First-principles data

NdTiNbO6 in P21/c
functional: DFT-r2SCAN
mean atomic volume: 12.3 Å^3/atom

CaPd₄Y₃ in No. 229
functional: r²SCAN, for the best-conducting or the mean polarisation
remark: above a zero of ε1 at 3.01 eV that is too damped to count
lowest plasmon resonance energy (max-conductivity or avg. polarization): 10.28 eV

Li7Ba2Pd in R3m, no spin
functional: DFT-r2SCAN
mean atomic volume: 28.2 Å^3/atom

Ba₂FGaO₃ in No. 107
functional: r²SCAN+rVV10
ΔEf: -2.99 eV/atom